According to DFT-PBEsol, MgCo6GaC2 in #225 (+1.5% uniaxial strain along [111]) has a cell parameter a of 7.425 Å, a mass density of 7.656 g/cm3, a mean nearest-neighbour (NN) spacing of 2.006 Å, a minimum distance from Co to its nearest neighbors of 1.855 Å, a longest Co–neighbour distance in the first coordination sphere of 1.857 Å and a ⟨ε⊥⟩ of -0.464 %.
According to DFT-r2SCAN, ZrTiS4 in #12 has a mass density of 3.334 g/cm3, a mean nearest-neighbour (NN) spacing of 2.406 Å, a cell parameter a of 11.82 Å, a lattice constant b of 4.969 Å, a lattice constant c of 9.936 Å and a conventional-cell β of 114.1 deg.
At the PET-OMat-S (machine-learned potential) level, LiMgSc8Cu2Zn4 in #10 shows a lowest q = 0 optical phonon frequency ν_opt (minus sign if imaginary) of 54.16 1/cm.
According to DFT-HSE06, Cs4KCuO2Se in #123 has a cell volume per atom of 34.9 Å³ per atom.